Task: estimate the ωB97X-D3(BJ) result for the TS of the silylation NbCl5(g) + SiHCl3(g) → Nb(SiCl3)Cl4(g) + HCl(g) (reaction path with spin multiplicity 1).
Answer: r(Nb–Cl) for the bond being broken 2.71 Å, bond order (Mayer) of the Nb–Cl bond undergoing cleavage 0.56, r(H–Si) for the bond being broken 1.81 Å, bond order (Mayer) of the H–Si bond undergoing cleavage 0.24, r_Nb–Si (forming bond) 2.75 Å and Mayer bond order of the forming Nb-Si bond 0.64

Task: estimate the ωB97X-D3(BJ) result for the transition state of the gas-phase abstraction reaction between NbCl5 and CH3 to give NbCl4 and CH3Cl (on the doublet potential energy surface).
Answer: r(Nb–Cl) for the bond being broken 2.32 Å, bond order (Mayer) of the Nb–Cl bond undergoing cleavage 1.03, r_C–Cl (forming bond) 2.48 Å and Mayer bond order of the forming C-Cl bond 0.22

Task: estimate the ωB97X-D3(BJ) result for the intermediate complex on the reactant side of the transition state for the gas-phase insertion Nb(CH3)3Cl2 + SiH2 → Nb(SiH2Cl)(CH3)3Cl (spin multiplicity 1).
Answer: Nb–Cl separation for the bond that undergoes scission in the reaction 2.53 Å, MBO of the Nb–Cl bond that breaks in the reaction 0.62, Nb-Si internuclear distance for the bond formed in going from reactants to products 3.16 Å, Nb-Si MBO (bond formed on reaction) 0.29, Si-Cl internuclear distance for the bond formed in going from reactants to products 2.26 Å and Si-Cl MBO (bond formed on reaction) 0.69

Task: estimate the ωB97X-D3(BJ) result for the product complex of the gas-phase ligand exchange NbCl5 + AlI3 → NbCl4I + AlClI2 (singlet).
Answer: Nb–Cl separation for the bond that undergoes scission in the reaction 2.59 Å, MBO of the Nb–Cl bond that breaks in the reaction 0.57, Al–I separation for the bond that undergoes scission in the reaction 4.02 Å, MBO of the Al–I bond that breaks in the reaction 0.00, Nb-I internuclear distance for the bond formed in going from reactants to products 2.62 Å and Nb-I MBO (bond formed on reaction) 1.40

Task: estimate the ωB97X-D3(BJ) result for the gas-phase protolysis Nb((CH3)3CN)(N(CH3)2)3 + HCl → Nb((CH3)3CN)(N(CH3)2)2Cl + HN(CH3)2.
Answer: length of the newly formed Nb–Cl bond in the first product 2.36 Å, MBO of the newly formed Nb–Cl bond in product 1 0.91, Hirshfeld charge q(Nb) in the first product 0.74 e, new H–N bond length in the second product 1.01 Å and Mayer bond order (MBO) of the newly formed H–N bond in the second product 0.98

Q: What does ωB97X-D3(BJ) give for the transition state of the gas-phase ligand exchange NbCl5 + SiH3N(CH3)2 → Nb(N(CH3)2)Cl4 + SiH3Cl (reaction path with spin multiplicity 1)?
A: The r(Nb–Cl) for the bond being broken is 2.59 Å, the bond order (Mayer) of the Nb–Cl bond undergoing cleavage is 0.55, the r(Si–N) for the bond being broken is 2.17 Å, the bond order (Mayer) of the Si–N bond undergoing cleavage is 0.43, the r_Nb–N (forming bond) is 2.13 Å and the Mayer bond order of the forming Nb-N bond is 0.67.

Q: What does ωB97X-D3(BJ) give for the transition state for gas-phase ligand exchange between NbCl5 and AlH(CH3)2 to give NbHCl4 and Al(CH3)2Cl (elementary reaction 2 of 2 in the spin-singlet route)?
A: The Nb–Cl separation for the bond that undergoes scission in the reaction is 2.65 Å, the MBO of the Nb–Cl bond that breaks in the reaction is 0.51, the Al–H separation for the bond that undergoes scission in the reaction is 1.96 Å, the MBO of the Al–H bond that breaks in the reaction is 0.16, the Nb-H internuclear distance for the bond formed in going from reactants to products is 1.74 Å and the Nb-H MBO (bond formed on reaction) is 0.76.

Task: estimate the ωB97X-D3(BJ) result for the reactant-side complex in the gas-phase protolytic ligand exchange NbCl5 + (CH3)2NNH2 → Nb(CH3N(CH3)NH)Cl4 + HCl (spin multiplicity 1).
Answer: Nb–Cl separation for the bond that undergoes scission in the reaction 2.32 Å, MBO of the Nb–Cl bond that breaks in the reaction 1.11, H–N separation for the bond that undergoes scission in the reaction 1.02 Å, MBO of the H–N bond that breaks in the reaction 0.95, Nb-N internuclear distance for the bond formed in going from reactants to products 2.36 Å and Nb-N MBO (bond formed on reaction) 0.41

Task: estimate the ωB97X-D3(BJ) result for the protonolysis reaction NbI5(g) + HCl(g) → NbClI4(g) + HI(g).
Answer: length of the newly formed Nb–Cl bond in the first product 2.30 Å, MBO of the newly formed Nb–Cl bond in product 1 1.17, Hirshfeld charge q(Nb) in the first product 0.51 e, new H–I bond length in the second product 1.61 Å and Mayer bond order (MBO) of the newly formed H–I bond in the second product 0.99

Task: estimate the ωB97X-D3(BJ) result for the transition state of the gas-phase protolysis NbCl5 + HI → NbCl4I + HCl (singlet path).
Answer: r(Nb–Cl) for the bond being broken 2.53 Å, bond order (Mayer) of the Nb–Cl bond undergoing cleavage 0.69, r(H–I) for the bond being broken 1.81 Å, bond order (Mayer) of the H–I bond undergoing cleavage 0.55, r_Nb–I (forming bond) 2.94 Å and Mayer bond order of the forming Nb-I bond 0.66

Task: estimate the ωB97X-D3(BJ) result for the entrance-channel complex of the gas-phase NbCl5 + Al(C2H5)3 → Nb(C2H5)Cl4 + Al(C2H5)2Cl exchange reaction (spin multiplicity 1).
Answer: Nb–Cl separation for the bond that undergoes scission in the reaction 2.41 Å, MBO of the Nb–Cl bond that breaks in the reaction 0.86, Al–C separation for the bond that undergoes scission in the reaction 2.00 Å, MBO of the Al–C bond that breaks in the reaction 0.86, Nb-C internuclear distance for the bond formed in going from reactants to products 2.73 Å and Nb-C MBO (bond formed on reaction) 0.30

Task: estimate the ωB97X-D3(BJ) result for the exchange reaction NbCl5(g) + Al(N(CH3)2)3(g) → Nb(N(CH3)2)Cl4(g) + Al(N(CH3)2)2Cl(g).
Answer: bond length r(Nb–Cl) (reactant 1, reacting bond) 2.30 Å, Nb–Cl Mayer bond order in the first reactant (reacting bond) 1.13, first reactant's Hirshfeld charge on niobium 0.74 e, length of the aluminum–nitrogen bond that reacts in the second reactant 1.78 Å, Mayer bond order of the reacting Al-N bond in the second reactant 1.11 and Hirshfeld (stockholder) charge of aluminum in the second reactant 0.58 e

Q: What does ωB97X-D3(BJ) give for the proton-transfer transition state of the gas-phase ligand exchange NbCl5 + HN(CH3)2 → Nb(N(CH3)2)Cl4 + HCl (reaction path with spin multiplicity 1)?
A: The r(Nb–Cl) for the bond being broken is 2.79 Å, the bond order (Mayer) of the Nb–Cl bond undergoing cleavage is 0.47, the r(H–N) for the bond being broken is 1.56 Å, the bond order (Mayer) of the H–N bond undergoing cleavage is 0.16, the r_Nb–N (forming bond) is 2.04 Å and the Mayer bond order of the forming Nb-N bond is 0.85.

Q: What does ωB97X-D3(BJ) give for the entrance-channel complex of the gas-phase Nb(CH3)3Cl2 + BH3 → NbH(CH3)3Cl + BH2Cl exchange reaction (spin multiplicity 1)?
A: The Nb–Cl separation for the bond that undergoes scission in the reaction is 2.29 Å, the MBO of the Nb–Cl bond that breaks in the reaction is 1.11, the B–H separation for the bond that undergoes scission in the reaction is 1.29 Å, the MBO of the B–H bond that breaks in the reaction is 0.58, the Nb-H internuclear distance for the bond formed in going from reactants to products is 1.93 Å and the Nb-H MBO (bond formed on reaction) is 0.35.

Task: estimate the ωB97X-D3(BJ) result for an intermediate in the gas-phase formation of NbH(CH3)3Cl and BH2Cl from Nb(CH3)3Cl2 and BH3 via ligand exchange (spin singlet, original and newly formed bonds coexisting).
Answer: Nb–Cl separation for the bond that undergoes scission in the reaction 2.69 Å, MBO of the Nb–Cl bond that breaks in the reaction 0.39, B–H separation for the bond that undergoes scission in the reaction 1.26 Å, MBO of the B–H bond that breaks in the reaction 0.68, Nb-H internuclear distance for the bond formed in going from reactants to products 2.01 Å and Nb-H MBO (bond formed on reaction) 0.27